First-principles data

Task: estimate the r²SCAN result for magnesium mercury zinc telluride (MgHgZn2Te4) (P-4m2, no. 115) (-2.25% uniaxial strain along [100], other dimensions held).
Answer: wavenumber of the lowest-lying optical phonon at the Brillouin zone centre (negative if imaginary) 24.91 cm⁻¹

Task: estimate the CHGNet 0.3.0 (machine-learned potential) result for CuH (P63mc) (+1% biaxial strain in the (10-10) plane).
Answer: wavenumber of the lowest-lying optical phonon at the Brillouin zone centre (negative if imaginary) 57.39 cm⁻¹

Task: estimate the MACE-MPA-0 (machine-learned potential) result for potassium scandium oxide (KScO2) (R-3m, no. 166) (+1.6% biaxial strain in the (0001) plane, other dimensions held).
Answer: wavenumber of the lowest-lying optical phonon at the Brillouin zone centre (negative if imaginary) 108.7 cm⁻¹

Task: estimate the r²SCAN result for C11b NbSi2 (I4/mmm).
Answer: wavenumber of the lowest-lying optical phonon at the Brillouin zone centre (negative if imaginary) 257.3 cm⁻¹

Task: estimate the PET-OMat-S (machine-learned potential) result for intermetallic CaLi2 (I4/mmm, no. 139).
Answer: wavenumber of the lowest-lying optical phonon at the Brillouin zone centre (negative if imaginary) 162.1 cm⁻¹

Q: What does MACE-MPA-0 (machine-learned potential) give for PbGeSi2O8 (P3m1, no. 156)?
A: The wavenumber of the lowest-lying optical phonon at the Brillouin zone centre (negative if imaginary) is -202.2 cm⁻¹.

Task: estimate the GGA-PBEsol result for cubic lead hafnate (Pm-3m, no. 221).
Answer: wavenumber of the lowest-lying optical phonon at the Brillouin zone centre (negative if imaginary) -111.8 cm⁻¹ and orientationally averaged electronic relative permittivity ε_r,∞ 6.706

Q: What does PET-MAD-S 1.6+D3(BJ) (machine-learned potential) give for CdBe3S3Se (P3m1, no. 156)?
A: The wavenumber of the lowest-lying optical phonon at the Brillouin zone centre (negative if imaginary) is 49.73 cm⁻¹.

Q: What does GGA-PBEsol give for strontium tin molybdenum oxide (SrSnMoO6) (P312, no. 149)?
A: The wavenumber of the lowest-lying optical phonon at the Brillouin zone centre (negative if imaginary) is 57.34 cm⁻¹, the orientationally averaged electronic relative permittivity ε_r,∞ is 4.595, the isotropically averaged refractive index n(λ → ∞) is 2.144 and the extraordinary minus ordinary refractive index is -0.389.

Task: estimate the SevenNet-0 (machine-learned potential) result for intermetallic Zr6CoZn (Pm-3, no. 200).
Answer: wavenumber of the lowest-lying optical phonon at the Brillouin zone centre (negative if imaginary) -92.17 cm⁻¹

Task: estimate the PET-OMat-S (machine-learned potential) result for intermetallic AlIn (P4/mmm, no. 123) (+4.5% uniaxial strain along [001], other dimensions held) (remark: doubtful: it relaxed to a cell whose proportions differ from the given one's by over 8%).
Answer: wavenumber of the lowest-lying optical phonon at the Brillouin zone centre (negative if imaginary) 62.29 cm⁻¹

Task: estimate the GGA-PBE result for titanium dioxide (anatase).
Answer: wavenumber of the lowest-lying optical phonon at the Brillouin zone centre (negative if imaginary) 119.2 cm⁻¹

Q: What does GGA-PBEsol give for Au2S (Pn-3m) (at 1.5 GPa)?
A: The wavenumber of the lowest-lying optical phonon at the Brillouin zone centre (negative if imaginary) is 11.49 cm⁻¹.

Task: estimate the PET-OMat-S (machine-learned potential) result for MgCd2HgS4 (P3m1).
Answer: wavenumber of the lowest-lying optical phonon at the Brillouin zone centre (negative if imaginary) 25.71 cm⁻¹

Q: What does Stillinger-Weber (force field) give for CdZnSSe (P3m1, no. 156) (-1.2% biaxial strain in the (0001) plane)?
A: The wavenumber of the lowest-lying optical phonon at the Brillouin zone centre (negative if imaginary) is 89.72 cm⁻¹.

Task: estimate the GGA-PBEsol result for PbZrO3 (lead zirconate) (P4mm, no. 99).
Answer: wavenumber of the lowest-lying optical phonon at the Brillouin zone centre (negative if imaginary) -54.02 cm⁻¹

Task: estimate the GFN1-xTB (tight binding) result for WMoS2Se2 (P-6m2) (remark: doubtful: it relaxed to a cell whose proportions differ from the given one's by over 8%).
Answer: wavenumber of the lowest-lying optical phonon at the Brillouin zone centre (negative if imaginary) 24.29 cm⁻¹

Q: What does MACE-MPA-0 (machine-learned potential) give for hafnium chromium nitride (HfCr3N4) (Cmmm, no. 65)?
A: The wavenumber of the lowest-lying optical phonon at the Brillouin zone centre (negative if imaginary) is 79.13 cm⁻¹.

Task: estimate the GGA-PBEsol result for xenotime-type lanthanum phosphate.
Answer: wavenumber of the lowest-lying optical phonon at the Brillouin zone centre (negative if imaginary) 103.2 cm⁻¹, orientationally averaged electronic relative permittivity ε_r,∞ 3.422, isotropically averaged refractive index n(λ → ∞) 1.850 and extraordinary minus ordinary refractive index 0.117
In the lab, LaPO4 (monazite, P21/c) shows a refractive index of 1.787 (at 589 nm, middle principal value).

Task: estimate the MACE-MPA-0 (machine-learned potential) result for Cu3Au5 (I4/mmm).
Answer: wavenumber of the lowest-lying optical phonon at the Brillouin zone centre (negative if imaginary) 23.78 cm⁻¹

Task: estimate the r²SCAN result for a sheet of In3GaSe3S.
Answer: wavenumber of the lowest-lying optical phonon at the Brillouin zone centre (negative if imaginary) 44.01 cm⁻¹

Task: estimate the MACE-MPA-0+D3(BJ) (machine-learned potential) result for BiTeCl (P63mc) (+1.5% uniaxial strain along [0001]).
Answer: wavenumber of the lowest-lying optical phonon at the Brillouin zone centre (negative if imaginary) 22.76 cm⁻¹

Q: What does MACE-MPA-0 (machine-learned potential) give for iridium platinum nickel silicide (IrPtNi2Si4) (Pm, no. 6)?
A: The wavenumber of the lowest-lying optical phonon at the Brillouin zone centre (negative if imaginary) is 78.61 cm⁻¹.

Task: estimate the MACE-MPA-0 (machine-learned potential) result for ZnAl2O4 (Pnma).
Answer: wavenumber of the lowest-lying optical phonon at the Brillouin zone centre (negative if imaginary) -81.71 cm⁻¹

Q: What does PBE+D3(BJ) give for TaSe2 (tantalum diselenide) (P63/mmc, no. 194) (-0.75% biaxial strain in the (0001) plane)?
A: The wavenumber of the lowest-lying optical phonon at the Brillouin zone centre (negative if imaginary) is 18.78 cm⁻¹.

Task: estimate the LDA result for ZrMoCN (R3m).
Answer: wavenumber of the lowest-lying optical phonon at the Brillouin zone centre (negative if imaginary) 152.6 cm⁻¹

Q: What does SevenNet-0 (machine-learned potential) give for Cu3TeS3Cl (R3m) (-0.8% biaxial strain in the (0001) plane)?
A: The wavenumber of the lowest-lying optical phonon at the Brillouin zone centre (negative if imaginary) is 46.24 cm⁻¹.

Q: What does r²SCAN give for S (sulfur) (P3221, no. 154)?
A: The wavenumber of the lowest-lying optical phonon at the Brillouin zone centre (negative if imaginary) is 98.95 cm⁻¹.

Q: What does PET-OMAD-S (machine-learned potential) give for a sheet of ScSbSe2Te?
A: The wavenumber of the lowest-lying optical phonon at the Brillouin zone centre (negative if imaginary) is 47.30 cm⁻¹.

Q: What does PET-OMat-S (machine-learned potential) give for titanium niobium vanadium silicide (TiNbVSi6) (P2, no. 3)?
A: The wavenumber of the lowest-lying optical phonon at the Brillouin zone centre (negative if imaginary) is 137.8 cm⁻¹.

Task: estimate the MACE-MPA-0 (machine-learned potential) result for CoCuAl2 (P4/mmm).
Answer: wavenumber of the lowest-lying optical phonon at the Brillouin zone centre (negative if imaginary) 132.1 cm⁻¹

Task: estimate the SevenNet-0 (machine-learned potential) result for potassium tantalum niobium oxide (K3TaNb2O9) (P4mm, no. 99).
Answer: wavenumber of the lowest-lying optical phonon at the Brillouin zone centre (negative if imaginary) -109.5 cm⁻¹